Calculated properties

- F on O's site in amorphous InGaZnO4 of low density (5.24 g/cm³), mean over 3 sites with 1 In + 1 Ga + 1 Zn around the replaced O: HSE06 (remark: a learned potential made the glass; not checked against measurements) O vacancy filling energy relative to ½F₂ (q = 0 empty, q = +1 filled, E_F at the CBM, negative if exothermic) -3.96 eV
- unpassivated silicon (100) in the p(2×2) tilted-dimer structure, Cl atom (bonded to Al) of intact adsorbed AlCl3, coverage 0.85 per nm²: PBEsol ΔSCF on r2SCAN+rVV10 geometries (remark: not checked against measurements) ΔBE(Cl 2p3/2) vs. Cl bonded to Al in AlCl₃(g) -1.98 eV
- zinc-blende gallium(III) arsenide [F4̄3m, #216], interstitial O, charge 0, atom: Ga with 1 O at 1.83 Å and 3 As at 2.42 to 2.43 Å, 1.8 Å from the defect: r2SCAN ΔSCF (remark: such values missed their lab check, which had only other elements; one k-point can split like atoms by about 0.3 eV) initial-state component of the gallium 2p XPS chemical shift, referenced to the defect-free host -0.40 eV, screening contribution to the Ga 2p binding-energy shift with respect to the pristine crystal 0.19 eV
- bare TiN(100), surface Ti atom (bonded to 5 N, and to Cl of the adsorbate; level with the adsorbate-free surface's top heavy atom) beside the adsorbed product of the step SiMe3Cl → SiMe3* + Cl*, coverage 0.86 per nm²: r2SCAN on r2SCAN+rVV10 geometries (remark: the product may have lower forms) Bader effective charge of titanium in the ground state 1.91 e, atoms-in-molecules (AIM) charge on Ti with the core vacancy present and its charge counted 1.53 e
- isolated Cl⁰–Os⁰ atom pair, lowest electronic state found, relative to the separate atoms: scalar-relativistic PBE0 (remark: not checked against measurements; lacks spin-orbit coupling, which matters here) interaction potential at an internuclear distance of 1.6 Å 4.125 eV, interaction potential at an internuclear distance of 1.8 Å -1.406 eV, interaction potential at an internuclear distance of 2 Å -3.205 eV
- O at an interstitial site in amorphous In-Ga-Zn oxide (In:Ga:Zn = 1:3:6 at. ratio), at a site where it rests at charge 0 as a peroxide ion, with O bonded to Ga at 1.93 Å, Ga at 1.95 Å, and O bonded to Zn at 1.97 Å, Zn at 2.05 Å, Fermi level at the conduction band minimum, against ½O2: r2SCAN (remark: a learned potential made the glass; not checked against measurements, and a related check on crystals missed; a single hole may be bound too weakly; one site in one model; includes a lasting rearrangement of the glass) E_f (q = -1) -0.27 eV
- perovskite PbTiO3, (001) film at 0% biaxial strain, space group Amm2: r2SCAN+rVV10 (remark: not checked against measurements) mean lead–ligand distance 2.698 Å, minimum bond length around Pb 2.436 Å, Pb effective coordination number 9.6, max. Pb displacement from ideal site 0.36 Å, mean titanium–ligand distance 1.933 Å, minimum bond length around Ti 1.841 Å
- magnesium- and zirconium-codoped wurtzite GaN, with 4.17% and 4.17% of cation sites occupied, respectively, stress-free, one quasi-random Ga44Mg2Zr2N48 cell: r2SCAN+rVV10 (remark: the same calculation in HSE06 missed its lab check) calculated electronic band gap (counting any defect levels) 2.39 eV
- *CH₂CCH + *O → *CHCCH + *OH on Mo(321): harmonic transition-state theory on optB88-vdW//rev-vdW-DF2 (remark: the same calculation in rev-vdW-DF2 missed its lab check on barriers) log10 of the forward rate constant in site⁻¹ s⁻¹ at 200 °C and unit coverages -3.5, log10 of the forward rate constant in site⁻¹ s⁻¹ at 300 °C and unit coverages -0.6, log10 of the forward rate constant in site⁻¹ s⁻¹ at 400 °C and unit coverages 1.4, log10 of the reverse rate constant in s⁻¹ at 300 °C, per site at unit coverages 2.4
- baddeleyite-type hafnia, complex of interstitial H and interstitial H, charge +1, spin 1/2, about C1 symmetry, nucleus: Hf with 7 O at 2.10 to 2.23 Å and 1 H at 2.37 Å, with the most spin: HSE06 (remark: hardly checked against measurements for such a metal; this charge is never the stable one; the orbital term is left out, and may be large; the isotropic part lacks core polarization) smallest-magnitude principal value of the ¹⁷⁷Hf hyperfine tensor -3.63 MHz, ¹⁷⁷Hf HFC principal value A_ii (second largest in magnitude) -20.9 MHz, largest-magnitude principal value of the ¹⁷⁷Hf hyperfine tensor -30.2 MHz
- 4H-silicon carbide, complex of interstitial F and a B atom occupying a C lattice site, 4H polytype, charge +1, spin 1/2, on the quasi-cubic site of C, about Cs symmetry, nucleus: C with 4 Si at 1.87 to 1.92 Å, 3.15 Å from the atom with the most spin, mean of 2 alike: PBEsol on HSE06 geometries A_iso(¹³C) 1.33 MHz, dipolar part of the ¹³C hyperfine interaction, (A∥ − A_iso)/2 3.73 MHz, site spin magnetisation (Voronoi-cell integration) 0.032 electrons
- Al(C₂H₅)F₂ on Al-terminated RuAl(100): optB88-vdW//rev-vdW-DF2 (remark: the same calculation in rev-vdW-DF2 missed its lab check on binding energies) ΔG of adsorption at 200 °C and a pressure of 10 Pa, harmonic adsorbate model -1.16 eV, ΔG of adsorption at 300 °C and a pressure of 10 Pa, harmonic adsorbate model -0.88 eV, ΔG of adsorption at 400 °C and a pressure of 10 Pa, harmonic adsorbate model -0.59 eV
- Cl substituting for Cu at the coincidence interface of Al-terminated θ-CuAl2(001) with TiN(001), one solute atom per 0.72 nm², matched at 1:4 surface cells, rotated by 0°, TiN strained by 0.3% and 0.3%: r2SCAN (remark: this method missed its lab check; an idealized interface, with no sites tried inside the TiN) Rice-Wang strengthening energy per solute atom (positive = strengthening, negative = embrittling), solute remaining on the CuAl₂ surface -2.11 eV, change in Griffith work of interfacial separation due to the solute, per unit area, solute on the CuAl₂ free surface after cleavage -0.47 J m⁻²
- non-crystalline In–Ga–Zn oxide with [In]:[Ga]:[Zn] = 4:2:3, O atom (bonded to 2 Ga and 2 Zn; to 1 In, 2 Ga and 1 Zn without the defect; 3.34 Å from the defect) at an O vacancy holding one H (charge -1; as H on metal; the missing O was bonded to 1 In, 1 Ga and 1 Zn; nearest metals Zn at 1.8 Å, In at 1.8 Å, In at 2.8 Å, In at 2.9 Å and Ga at 3.1 Å): LAK on r2SCAN geometries (remark: such values missed their lab check; a learned potential made the glass; metals trap two of the electrons, and in HSE06 such forms are almost never as stable as charge +1) NQCC C_Q for ¹⁷O -2.31 MHz
- solution-phase reaction Zr(OH)₃(OZr(OH)₃) + H₃PO₄ = Zr(OH)₃(OP(O)(OH)₂) + Zr(OH)₄ (as written, in water), undissociated molecules at 1 mol/L in pure water, no explicit solvent: LC-ωPBE-D3(BJ)/SMD//B3LYP-D4 (remark: checked against only a few measurements) Gibbs free energy of reaction at 25 °C -23.1 kJ/mol
- gaseous FeCp2: PBE0-D3(BJ) d(Fe-C), centre to ligand 2.038 Å, intrinsic atomic orbital charge on the central Fe 0.79 e, QTAIM charge on the central Fe 0.78 e
- gas-phase reaction TeH(NEt2) → TeH + NEt2: ωB97M-V//PBE0-D3(BJ) (remark: not checked against measurements; spin-orbit coupling is treated only roughly) bond dissociation enthalpy (BDE) at 298 K 156.9 kJ/mol, Gibbs free energy of reaction at 298 K and 1 bar 110 kJ/mol, Gibbs free energy of reaction at 500 K and 1 bar 79 kJ/mol, Gibbs free energy of reaction at 700 K and 1 bar 48 kJ/mol
- nitrogen substituting for oxygen in amorphous indium gallium oxide with In:Ga = 3:1, charge 0, with N bonded to In at 2.09 Å, In at 2.11 Å, In at 2.13 Å: r2SCAN (remark: a learned potential made the glass) net atomic charge of that N from Bader analysis -1.09 e
- an extra C atom in amorphous Ru50Ta50, mean over cells, without zero-point energy: RPBE on rescaled r2SCAN geometries (remark: not checked against measurements; for H in metallic glasses such barriers are mostly above the measured ones; a learned potential made the glass) activation energy of permeation (per atom, from diamond) 0.93 eV, activation barrier for diffusion 1.79 eV
- α-cobalt, diffusion of Co-site Mn via Co vacancies, path: the lowest for long-range travel: PBEsol (remark: a rival form or path lies close; a doubtful electronic state; the same calculation in RPBE missed its lab check) lowest eigenvalue of the saddle-point elastic dipole tensor relative to the orientation-averaged ground state (positive for lattice expansion) -0.1 eV, intermediate principal value of the saddle-point elastic dipole tensor relative to the orientation-averaged ground state (positive = expansive) 8.4 eV, largest principal value of the saddle-point elastic dipole tensor relative to the orientationally averaged ground-state dipole tensor (positive for lattice expansion) 8.6 eV
- the gas-phase ion-pair formation e⁻ + IrF2 → IrF⁺ + F⁻ + e⁻: CCSD(T)//ωB97X-D3(BJ) (remark: not checked against measurements) thermodynamic threshold (T = 0 K) 10.91 eV
- monoclinic ZrO2 [P21/c], 300 K, relaxation-time approximation: PBEsol (partly with r2SCAN force constants) + Boltzmann transport (3- and 4-phonon and isotope scattering) (remark: the host's anharmonic force constants fit less well than usual) MFP below which phonons contribute 10% of the lattice thermal conductivity 2.6 nm, MFP below which phonons contribute 50% of the lattice thermal conductivity 27 nm, MFP below which phonons contribute 90% of the lattice thermal conductivity 270 nm
- Si₂CN₄ (silicon carbodiimide nitride) [Aea2, #41], P atom occupying a N lattice site, on the 8b site with 1 C neighbours at a mean 1.21 Å, with the pure elements as reservoirs: r2SCAN with HSE06 band edges (remark: not converged with the cell's size; not checked against measurements) E_form (E_F at midgap) 2.63 eV, most stable charge state with the Fermi level at midgap 0.00 e
- β-gallium(III) oxide [C2/m, #12], Se atom occupying an O lattice site, threefold (two octahedral Ga neighbors) O site, neutral, 1e20 defects/cm³, averaged over directions: r2SCAN + T-matrix and Boltzmann transport (remark: this method missed its lab check; probably a little high, from the phonon mesh) decrease in the lattice contribution to the thermal conductivity at 300 K 13 %, defect contribution to the thermal resistivity at 300 K 8.0 m K/kW